Computed values

A (110)-oriented film of Pb3S2I2 (thickness t ≈ 12 Å (ordered-cell indices), Ge substitution at the outermost Pb sites) was studied in DFT-r2SCAN, where its electron affinity (EA) equals 3.82 eV.
Within HISS, an atomically thin sheet of Bi2PoSe2 (space group R3m, #160) (1-layer-thick film) (remark: doubtful) is found to have an electron affinity (EA) of 5.13 eV.
Within HISS, the (010) surface of Ag2TlAsS4 (space group I222) (6.8 Å film) is found to have an electron affinity (EA) of 3.42 eV.
the Ga3InN4 (100) surface (space group I-42m, #121) (film thickness 6.9 Å) was studied in r²SCAN+rVV10, where its electron affinity (EA) equals 4.81 eV.
An atomically thin sheet of HgPF6Br (space group P1, #1) (1-layer-thick film) was studied in HSE06+D3 (remark: doubtful), where its electron affinity (EA) equals 7.27 eV.
the Mg2SrF6 (11-20) surface (space group P-31m, #162) (film thickness 7.9 Å) was studied in DFT-HSE06, where its electron affinity (EA) equals 1.80 eV.
the ZnGeN2 (11-20) surface (space group R3m, #160) (film thickness 4.8 Å) was studied in DFT-r2SCAN, where its electron affinity (EA) equals 4.98 eV.
the CdFrP (100) surface (space group P4/nmm, #129) (film thickness 20.2 Å) was studied in DFT-r2SCAN, where its electron affinity (EA) equals 2.34 eV.
the LiKS (11-20) surface (space group P63/mmc, #194) (film thickness 10.4 Å) was studied in DFT-HSE06, where its electron affinity (EA) equals 1.59 eV.
Within BLYP+D3(BJ), an atomically thin sheet of LaFI2 (space group P63/mmc, #194) (1-layer-thick film) is found to have an electron affinity (EA) of 3.54 eV.
the PbSr3Te4 (110) surface (space group P4/mmm, #123) (film thickness 13.1 Å) was studied in DFT-HSE06, where its electron affinity (EA) equals 2.72 eV.
the Hf2N2O (010) surface (space group P21/m, #11) (film thickness 6.8 Å) was studied in DFT-r2SCAN, where its electron affinity (EA) equals 2.21 eV.
the Hf3Ca2O8 (100) surface (space group C2/m, #12) (film thickness 10.5 Å) was studied in DFT (LDA), where its electron affinity (EA) equals 0.93 eV.
Within HISS+SOC, an atomically thin sheet of MoO2Cl2 (space group Pmc21, #26) (1-layer-thick film) is found to have an electron affinity (EA) of 5.87 eV.
A sheet of Pt2S3Se (space group P21/m) (2 layers) was studied in r²SCAN+D3(BJ), where its electron affinity (EA) equals 4.74 eV.
The (100) surface of IrSbS (space group Pca21) (6.0 Å film) was studied in DFT-HSE06, where its electron affinity (EA) equals 4.33 eV.